Compound; Space group; Case; Method; Remark; Result
16-formula-unit cell of α-PbO₂-phase TiO₂ containing 2 In and 1 Mo in place of Ti atoms; -; relaxed to zero stress, lowest-energy configuration sampled; HSE06 on r²SCAN+rVV10 geometries; "the same calculation in r2SCAN+rVV10 missed its lab check; the rutile cell can't hold a distortion that may lower it; these methods wrongly put other TiO2 phases below rutile; the α-PbO2-type cell's phonons weren't tested"; total energy referenced to the rutile polymorph -32.4 meV per formula unit
amorphous Ga-Zn-O with Ga:Zn = 1:5; -; "O atom (bonded to 1 Ga and 2 Zn; to 1 Ga and 3 Zn without the defect; 3.68 Å from the defect) at interstitial H (charge +1; as a hydroxyl; nearest metals Zn at 2.6 Å, Zn at 2.6 Å, Zn at 2.7 Å, Zn at 3.1 Å and Ga at 3.4 Å)"; DFT-r2SCAN; "such values missed their lab check; a learned potential made the glass; includes a lasting rearrangement of the glass; the sign means little, as η is near 1"; "C_Q (e²qQ/h) of ¹⁷O -3.92 MHz; ηQ 0.96"
uncovered Cu(111) surface; -; reaction AlMe2(OiPr) → AlMe(OiPr)* + Me* (dissociative adsorption), 0.88 nm² surface cell; r²SCAN+rVV10; this method missed its lab check on barriers; "activation barrier from the adsorbed state 0.32 eV; transition-state energy relative to the separated reactants -1.24 eV; backward reaction barrier 0.24 eV; energetic span of the reaction path (largest rise from any state to a later one) 0.32 eV"
the second intermediate in the aqueous cleavage of the Si-O bond of Si(CF3)(OH)2-OSiH3 (a cluster model of a low-k film or a silane's monolayer) by water (helped by H3PO4); -; "3 further explicit waters, etchant at 1 mol/L, associative path; at this point: adduct"; ωB97M-V/SMD//B3LYP-D4; -; "Si-O WBO (bond to leaving group) 0.51; q_IAO(central Si) 1.73 e; net atomic charge of the leaving O from IAO population analysis -0.99 e"
hydroxylated monoclinic HfO₂ (1̄11) facet with 2.3 terminal OH and 2.3 μ-OH groups per nm²; -; "surface Hf atom (bonded to 7 O; 1.5 Å below the adsorbate-free surface's top heavy atom) beside reacted Ta(NtBu)(NEt2)3 (turned into C16H40N4Ta (with H from the slab, on O)), at a coverage of 0.57/nm²"; HSE06 ΔSCF on r²SCAN+rVV10 geometries; "its lab check passed, but had no case like this; other products may be lower; less sure for a transition metal in a compound"; hafnium 4f7/2 core-electron binding energy shift (ΔCEBE) from the same level in the substrate -0.20 eV
a-InGaZnO (In:Ga:Zn = 1:4:1); -; "O atom (bonded to 2 In and 2 Ga; to 2 In and 1 Ga without the defect; 3.46 Å from the defect) at an O vacancy holding two H (charge +2; as one H on metal and a hydroxyl; the missing O was bonded to 2 Ga and 1 Zn; nearest metals Ga at 1.8 Å, Ga at 1.9 Å, Zn at 2.6 Å, Ga at 2.9 Å and Ga at 3.7 Å)"; DFT-r2SCAN; "such values missed their lab check; a learned potential made the glass"; "C_Q (e²qQ/h) of ¹⁷O -2.06 MHz; ηQ 0.75"
ZrO2; P42/nmc; Be on Zr's site; DFT-HSE06; -; "ZPL (e⁻ capture at q = +3) 4.27 eV; E_rel (e⁻ capture at q = +3) 1.72 eV; average phonon energy for electron capture in charge state +3 88 meV; Huang–Rhys factor (lower bound) for electron capture in the +3 charge state 19.5; classical barrier for electron capture by multiphonon emission at a center of charge +3 0.94 eV; Eem (radiative e⁻ capture, initial charge +3) 2.55 eV"
Al(N(CH3)2)(hfac) adsorbed on Al/Cu-terminated θ-CuAl2(101); -; hfac: hexafluoroacetylacetonate; r²SCAN+rVV10//rev-vdW-DF2; the same calculation in rev-vdW-DF2 missed its lab check; ΔEf relative to Al(s), CH₄(g), NH₃(g), H₂O(g), HF(g) and H₂(g) 7.93 eV
reaction Ru(dmbd)(CO)3* → Ru(dmbd)(CO)2* + CO* on Ru(10-15) precovered with 1.2 dmbd per nm²; -; 1.69 nm² cell, dmbd: 2,3-dimethylbutadiene; r²SCAN+rVV10//rev-vdW-DF2; "the same calculation in rev-vdW-DF2 missed its lab check on clean surfaces' barriers; the clean surface was searched harder than the layer; only an estimate, as no saddle converged; it binds differently on the clean surface"; transition-state energy relative to that on the clean surface, both referenced to the gas phase 1.13 eV
ordered Hf₀.₅Zr₀.₅O₂; Pc, No. 7; C_O-Sr_Hf pair, polar orthorhombic phase, Hf and Zr in alternate (001) planes, charge +1, spin 1/2, on the O site with 2 Hf and 2 Zr at a mean 2.19 Å, about C1 symmetry, nucleus: Zr with 7 O at 2.01 to 2.31 Å, 3.26 Å from the atom with the most spin; DFT-HSE06; "this charge is never the stable one; the isotropic part is numerically unsure by about 3 MHz; the isotropic part lacks core polarization"; "zirconium-91 principal hyperfine coupling (smallest in magnitude) -16.9 MHz; ⁹¹Zr principal hyperfine coupling constant of intermediate magnitude -17.6 MHz; A(⁹¹Zr) principal value (largest in magnitude) -23.5 MHz"
GaAlSb2; P-4m2; Pt on Ga's site, an ordered alloy; r²SCAN+rVV10 with HSE06 band edges; "spin-orbit coupling matters here, and is left out; less sure for a partly filled d or f shell; a lower state may be missing"; "charge-state transition level (0/-) referenced to the VBM 0.58 eV; charge-state transition level (0/-) under the CBM 0.51 eV"
free-standing 1H-MoTe₂ monolayer with one top-face Te monovacancy and a single He atom on the sheet; -; at the transition state for permeation; rev-vdW-DF2 on r²SCAN+rVV10 geometries; -; "magnetic moment from the integrated net spin density 0.00 Bohr magnetons; m_opp,max within the PAW sphere 0.53 Bohr magnetons; largest site-projected magnetic moment, absolute value within its PAW sphere 0.54 Bohr magnetons"
clean Rh(111) surface after uptake of 5.4 S atoms/nm²; -; removal of one surface atom as Rh(g), 0.75 nm² surface cell; rev-vdW-DF2//r²SCAN+rVV10; "not checked against measurements; an upper bound; r2SCAN+rVV10's magnetism here may be an artefact"; minimum removal energy over the sites sampled, any ligands coming from the surface 7.65 eV
reaction 1.085 W(s) + O3(g) → 0.06383 W17O47(s); -; -; RPBE//rev-vdW-DF2; not checked against measurements; "electronic energy of reaction -9.61 eV; free energy change of the reaction at 200 °C, 1 bar of each gas -8.60 eV; free energy change of the reaction at 300 °C, 1 bar of each gas -8.40 eV; free energy change of the reaction at 400 °C, 1 bar of each gas -8.21 eV"
gaseous Ir(allyl)(CO)3; -; name: (allyl)tricarbonyliridium; binary-encounter-Bethe (BEB) theory on G0W0 levels//ωB97X-D3(BJ); not checked against measurements; "electron-impact total ionization cross section (TICS) at 10 eV 0.527 Å²; electron-impact total ionization cross section (TICS) at 12 eV 1.70 Å²; electron-impact total ionization cross section (TICS) at 15 eV 3.73 Å²; electron-impact total ionization cross section (TICS) at 20 eV 8.30 Å²; electron-impact total ionization cross section (TICS) at 30 eV 15.6 Å²; electron-impact total ionization cross section (TICS) at 50 eV 21.8 Å²"
wurtzite cadmium(II) sulfide; -; Siᵢ defect; r²SCAN+rVV10 with HSE06 band edges; "a lower state may be missing; a charge may not be stable"; charge-state transition level (+/0) under the CBM 0.49 eV
interstitial H in amorphous Sn-Zn oxide (Sn:Zn = 1:2); -; mean over samples; HSE06 (relaxed in HSE06) + transition-state theory with r²SCAN prefactors; "a learned potential made the glass; the activation energy is too high, to judge by measurements on In-Ga-Zn oxides"; "log₁₀ D_eff (cm² s⁻¹) at 100 °C, accounting for trapping in charge state -1, with the Fermi level at the conduction-band minimum -16.6; log₁₀ D_eff (cm² s⁻¹) at 200 °C, accounting for trapping in charge state -1, with the Fermi level at the conduction-band minimum -13.4; log₁₀ D_eff (cm² s⁻¹) at 300 °C, accounting for trapping in charge state -1, with the Fermi level at the conduction-band minimum -11.4; log₁₀ D_eff (cm² s⁻¹) at 400 °C, accounting for trapping in charge state -1, with the Fermi level at the conduction-band minimum -9.9"
gaseous SnMe2F2; -; name: difluorodimethyltin; binary-encounter-Bethe (BEB) theory on G0W0 levels//ωB97X-D3(BJ); not checked against measurements; "electron-impact total ionization cross section (TICS) at 12 eV 0.0603 Å²; electron-impact total ionization cross section (TICS) at 15 eV 0.592 Å²; electron-impact total ionization cross section (TICS) at 20 eV 3.10 Å²; electron-impact total ionization cross section (TICS) at 30 eV 6.99 Å²; electron-impact total ionization cross section (TICS) at 50 eV 10.5 Å²; electron-impact total ionization cross section (TICS) at 70 eV 11.5 Å²"
uncoated wurtzite-phase ZnO (101̄0); -; ordered monolayer of the sulfonic acid C4H10O3S (R-SO3H → RSO3* + H*, R = butyl, H* on a surface anion), 2.39 molecules per square nanometre, with 2 in the computational cell; optB88-vdW on rev-vdW-DF2 geometries; not checked against measurements; reaction energy per molecule relative to the uncoated surface and gas-phase molecules (negative = favorable) -3.27 eV
zincblende gallium(III) phosphide; -; Gaᵢ defect, total magnetic moment 1 μB for q = +2 and 0 μB for q = +1, metastable configuration at q = +1; DFT-r2SCAN; this method missed its lab check; "charge-state transition level (2+/+) referenced to the VBM 0.34 eV; charge-state transition level (2+/+) under the CBM 1.51 eV"
a-InGaZnO (In:Ga:Zn = 1:1:2); -; "Zn atom (neighbours O at 2.02, 2.07, 2.09, 2.09 and 2.31 Å; nearest metal Zn at 2.79 Å), defect-free, melt-quenched sample 8"; LAK ΔSCF on r²SCAN geometries; "not checked against measurements; a learned potential made the glass"; Zn 2p XPS binding energy shift vs. the mean over Zn atoms in the defect-free film 0.19 eV
amorphous In-Ga oxide (In:Ga = 1:1); -; "In atom (neighbours O at 2.17, 2.17, 2.20, 2.21, 2.22 and 2.30 Å; nearest metal Ga at 3.09 Å), defect-free, quenched sample 8"; HSE06 ΔSCF on r²SCAN geometries; "not checked against measurements; a learned potential made the glass"; In 3d XPS binding energy shift vs. the mean over In atoms in the defect-free film -0.16 eV
reaction Co(tmeda)Cl2* → Co(CH3N(CH3)CH2CHN(CH3)CH3)Cl2* + H* on Co(0001); -; tmeda: tetramethylethylenediamine; harmonic transition-state theory on rev-vdW-DF2; "this method missed its lab check on barriers; a bond is so stretched that an adsorbate may be little more than its pieces; the barrier may be far too high, as the path may not begin at the reactant's lowest pose; it probably has a faster way to split; further bonds break past the saddle"; "log10 of the forward rate constant in s⁻¹ at 200 °C -14.6; log10 of the forward rate constant in s⁻¹ at 300 °C -10.0; log10 of the forward rate constant in s⁻¹ at 400 °C -6.7"
Mo(110) (clean surface); -; "surface Mo atom (bonded to 10 Mo, and to 2 C of the adsorbate; 0.1 Å below the adsorbate-free surface's top heavy atom) beside intact adsorbed Cr(CO)6, at a coverage of 0.89/nm²"; r²SCAN+rVV10; -; "shortest Mo–Mo bond length 2.65 angstrom; upper end of the Mo–Mo bond-length range 3.21 angstrom; distance from Mo to the nearest C atom of the adsorbate 2.13 angstrom; distance from Mo to its farthest bonded C neighbour in the adsorbate 2.14 angstrom"